Computed values

ordered Cd0.375Hg0.625O (space group P1), under 8 GPa pressure by GW (G0W0@r2SCAN) -> calculated bandgap 1.4 eV
PbGe2SSe2 (space group Imm2) by HSE06 -> threshold energy for strong absorption (10 per micrometer) 1.640 eV, R at 589 nm 48.72 %, n(589 nm) 4.963, imaginary refractive index (589 nm) 1.775, n(193 nm) 1.138, imaginary refractive index (193 nm) 2.094
CrPd2Zn6 (space group C2/m), with the lattice vectors of CrPd2Au6 by PBEsol -> average distance from each atom to its closest neighbor 2.708 angstrom, mean distance between the zinc site and the 12 closest atoms 2.852 angstrom
CdMg7S6Se2 (space group P3m1) by r2SCANh -> calculated bandgap 3.5 eV
Ga2AlB2N5 (space group R3m), at 6 GPa by vdW-DF3-opt2 -> harmonic mean of the directional hole effective masses 0.725 m0
IrCo3Ni (space group Imm2) by PBEsol -> volume per atom 11 A^3/atom
Ge2H12B2N2 (space group P21/c), at 1 GPa by rVV10 -> calculated E_g (direct) 3.447 eV
zinc-blende Si0.5Sn0.5, (111) biaxial strain, ε = -0.75% by SCAN0 -> volume per atom 26 A^3/atom
Sr2AuAsO6 (space group C2/m), (010) biaxial strain, ε = +0.75% by PBEsol -> volume per atom 13 A^3/atom
La6MoO12 (space group R-3) by WC (remark: doubtful: it includes the strain energy of another functional's geometry) -> formation energy per atom -3.3 eV/atom
KNaSe (space group P4/nmm) by CAM-B3LYP -> calculated bandgap 5.7 eV
BaPdPO6 (space group P312) by SevenNet-0 (machine-learned potential) -> volume per atom 14 A^3/atom
Li2HfF6 (space group P-31m) by GW (G0W0@HSE06) -> calculated E_g (direct) 12.51 eV
Fe4CoRh (space group F-43m) by HSE06 -> volume per atom 13 A^3/atom
LiS2 (space group Pa-3) by r2SCAN-L -> DOS near E_F (about ±0.4 eV) 0.930 states/eV per atom
BaYCo2O5 (space group P4/mmm), magnetic moments reversed on every other (001) plane by PBEsol -> calculated bandgap 0.0 eV
CaB2O3F2 (space group P31m) by HSE06 -> calculated bandgap 8.6 eV
CdTl4P4Se (space group R3m), uniaxial [1-100] strain of +1.2% by r2SCAN -> unit-cell parameter a 4.316 angstrom, c-axis lattice parameter 52.58 angstrom, ρ 6.710 g/cm^3, average distance from each atom to its closest neighbor 2.604 angstrom, minimum distance from Cd to its nearest neighbors 2.531 angstrom, maximum first-shell bond length around cadmium 2.688 angstrom
Ti4C2PSe (space group P-6m2) by r2SCAN -> calculated bandgap 0.0 eV
MoFe2Pt3 (space group P4/mmm), -2.4% biaxial strain in the (001) plane by BLYP -> magnetization M 1.0 μ_B/atom
ordered In0.625Ga0.375As (space group Pmm2) by PBEsol -> calculated bandgap 0.0 eV
AlGaP2Te4Se4 (space group P1), uniaxial [100] strain of +0.5% by r2SCAN -> calculated E_g (direct) 0.929 eV
ZrRuCoGa (space group F-43m) by r2SCAN-L -> DOS near E_F (about ±0.2 eV) 0.131 states/eV per atom
La2AlLuO6 (space group Pm), uniaxial [001] strain of +2% by PBEsol -> volume per atom 16 A^3/atom